Calculated properties

## (312)-oriented tetragonal Sc$_{4}$Co$_{2}$GaGe surface (P4/mmm)
r²SCAN results
surface formation energy: 1.67 J/m2

## (001)-oriented tetragonal ordered Pd$_{2}$In$_{0.5}$Al$_{0.5}$ surface (P4/nmm)
r²SCAN results
remark: on the Pd side of (001), next to Pd
activation barrier E$_{a}$ for dissociative adsorption of H$_{2}$(g) calculated with the r2SCAN functional: 0.28 eV
r2SCAN final-state (FS) energy of H$_{2}$ split into neighbouring adsorbates: -0.26 eV
r2SCAN saddle-point energy for H$_{2}$ dissociation: 0.28 eV

## hexagonal MgZr$_{3}$Al$_{3}$ (P$\bar{6}$m2)
r²SCAN results
net spin moment: 0.00 Bohr magnetons per atom

## Ag3Ga2(AsO4)3 (Ia-3d)
the study of doping limits (r2SCAN, against HSE06's band edges) results
E$_{F}$ − E$_{V}$ at the p-type doping limit: 0.38 eV
E$_{CBM}$ − E$_{pin}$ for n-type doping: 0.61 eV

## trigonal Na$_{3}$Li$_{8}$CuAl$_{12}$O$_{24}$ (P$\bar{3}$m1)
HSE results
formation energy: -2.71 eV atom⁻¹

## cubic MgTi$_{3}$N (Pm$\bar{3}$m)
r²SCAN results
atomic volume: 14.6 Å³/atom

## tetragonal MnTi$_{2}$O$_{6}$ (I4$_{1}$/amd)
r²SCAN results
calculated band gap: 0.96 eV

## (010)-oriented triclinic magnesium molybdate surface (P$\bar{1}$)
r²SCAN results
surface formation energy: 0.51 J/m2

## tetragonal BaCo$_{2}$B$_{2}$ (I4/mmm), face: (0 0 1)
r²SCAN results
area fraction of {001} facets in the Wulff shape: 39 %

## cubic Sr$_{3}$Cu$_{2}$F$_{12}$ (Ia$\bar{3}$d)
r²SCAN results
remark: the magnetic order is undecided
net spin moment: 0.00 Bohr magnetons per atom

## ScFeGe2 (Pbam)
r²SCAN results
atomic volume: 15.7 Å³/atom

## Cu4CdZnGe2O8 (P2/c)
HSEsol results
calculated band gap: 1.92 eV

## Dy2CuGa2O7 (Pnnm)
HSE results
remark: 4f levels left out
calculated minimum direct energy gap: 3.30 eV

## monoclinic InSeF (C2/m)
r2SCAN+rVV10 results
shear modulus of elasticity: 12 GPa
Young's modulus: 31 GPa

## triclinic Li$_{2}$VF$_{6}$ (P$\bar{1}$)
HSE results
calculated band gap: 2.76 eV

## rock-salt NbC (Fm-3m), (100) surface, sites: 2
RPA, on RPBE's structures results
RPA adsorption energy of CO: -0.55 eV

## trigonal LaBiHfO$_{6}$ (P312)
r²SCAN results
net spin moment: 0.00 Bohr magnetons per atom

## tetragonal ordered Mg$_{0.5}$Hg$_{0.5}$Te (I$\bar{4}$2d)
r2SCAN+rVV10 results
atomic volume: 34.0 Å³/atom

## rhombohedral Mg$_{6}$Ni$_{13}$Rh$_{3}$Si$_{7}$ (R3m)
r²SCAN results
D$_{calc}$: 6.41 g cm⁻³
ΔE vs. competing phases: 35 meV atom⁻¹
atomization energy per atom: 4.68 eV atom⁻¹
density of states at the Fermi level: 0.47 per eV per atom

## monoclinic ZnBe$_{4}$Se$_{5}$ (C2), Li dopant on a Be site
r2SCAN+rVV10, against HSE06's band edges results
deepest defect level measured from the nearest band edge: 0.44 eV
E$_{A}$ − E$_{V}$ of the dopant: 0.44 eV

## trigonal Ta$_{2}$CdC (P$\bar{3}$m1)
GGA-PBEsol results
bulk modulus K: 178 GPa

## monoclinic ZrTa$_{5}$C$_{5}$ (C2/m)
r²SCAN results
atomic volume: 12.2 Å³/atom

## Ba16LaCu7TaTe7O48 (P2/m)
r2SCAN+U results
calculated band gap: 1.37 eV

## monoclinic SrPbV$_{2}$O$_{8}$ (C2/c)
r2SCAN+U results
net spin moment: 0.00 Bohr magnetons per atom